Simulation summary

Fe3Ga4 (space group C2/m), (20-1) surface / DFT (r2SCAN) / r²SCAN ΔE_ads(F) -0.958 eV
ZrTi2Ga4 (space group I4/mmm), (101) surface / DFT (r2SCAN) / r²SCAN ΔE_ads(F) -1.782 eV
Zr₆Nb₆C₁₁ (space group C2/m) / DFT (r2SCAN) / r²SCAN ΔE_ads(F) -1.999 eV
Cu₇Ge₃(11-2) (space group C2/m) / DFT (r2SCAN) / r²SCAN ΔE_ads(F) -0.318 eV
CoIr₃(0001) (space group P6₃/mmc), slab: large / DFT (r2SCAN) / r²SCAN ΔE_ads(F) 0.108 eV
eta-Hf₃N₂(0001) (space group R-3m), slab: large / DFT (r2SCAN) / r²SCAN ΔE_ads(F) -2.942 eV
Nb₃Au₂(001) (space group I4/mmm) / DFT (r2SCAN) / r²SCAN ΔE_ads(F) -0.81 eV
AlTi₃N₄(100) (space group Pm-3m) / DFT (r2SCAN) / r²SCAN ΔE_ads(F) -2.65 eV
TaNb₃(110) (space group Fm-3m) / DFT (r2SCAN) / r²SCAN ΔE_ads(F) -2.216 eV
Cu₂HfIn(110) (space group Fm-3m) / DFT (r2SCAN) / r²SCAN ΔE_ads(F) -2.262 eV
Zr₄Co(001) (space group I4/mmm) / DFT (r2SCAN) / r²SCAN ΔE_ads(F) -2.635 eV
Hf₂TiN₃(01-12) (space group P-3m1), slab: large / DFT (r2SCAN) / r²SCAN ΔE_ads(F) -2.882 eV
TaNbB (space group Cmcm) / DFT (r2SCAN) / r²SCAN ΔE_ads(F) -2.264 eV
ZrMnFe(001) (space group Amm2) / DFT (r2SCAN) / r²SCAN ΔE_ads(F) -2.772 eV
Ti₂WPd(110) (space group Fm-3m), slab: large / DFT (r2SCAN) / r²SCAN ΔE_ads(F) -2.134 eV
Zr₃Tc₂Ag(001) (space group P4/mmm) / DFT (r2SCAN) / r²SCAN ΔE_ads(F) -2.595 eV
D023-ZrGa₃(114), slab: large / DFT (r2SCAN) / r²SCAN ΔE_ads(F) -1.82 eV
HfTiN₂(10-14) (space group R-3m) / DFT (r2SCAN) / r²SCAN ΔE_ads(F) -2.586 eV
Ta₂Nb₃Mo₂ (space group R-3m) / DFT (r2SCAN) / r²SCAN ΔE_ads(F) -2.134 eV
zirconium disilicide(021) (space group Cmcm) / DFT (r2SCAN) / r²SCAN ΔE_ads(F) -1.539 eV
Zr8C4O3 (space group C2/m) / DFT (r2SCAN) / r²SCAN ΔE_ads(F) -2.563 eV
cobaltosic oxide(100) (space group Fd-3m) / DFT (r2SCAN) / r²SCAN ΔE_ads(F) -0.56 eV
TiFeSb (space group F-43m), (110) surface, slab: large / DFT (r2SCAN) / r²SCAN ΔE_ads(F) -2.218 eV
Zr₄CuO₂(130) (space group Cmcm) / DFT (r2SCAN) / r²SCAN ΔE_ads(F) -3.008 eV
Ta₄Fe₃(0001) (space group P6/mmm) / DFT (r2SCAN) / r²SCAN ΔE_ads(F) -2.563 eV
HfTi₂As(110) (space group P4₂/n), slab: large / DFT (r2SCAN) / r²SCAN ΔE_ads(F) -2.802 eV
Ta₄Nb₄Mo(110) (space group I4/mmm) / DFT (r2SCAN) / r²SCAN ΔE_ads(F) -2.221 eV
ScCu₁₇Ag(11-20) (space group R3m), slab: large / DFT (r2SCAN) / r²SCAN ΔE_ads(F) -2.271 eV
L21 Ni₂NbGa(110) / DFT (r2SCAN) / r²SCAN ΔE_ads(F) -1.975 eV
Zr2Ga (space group I4/mcm) / DFT (r2SCAN) / r²SCAN ΔE_ads(F) -2.623 eV
ZrTi₂Ge(110) (space group P4₂/n) / DFT (r2SCAN) / r²SCAN ΔE_ads(F) -2.948 eV
NaTa3N5 (space group Cmcm), (010) surface / DFT (r2SCAN) / r²SCAN ΔE_ads(F) -2.457 eV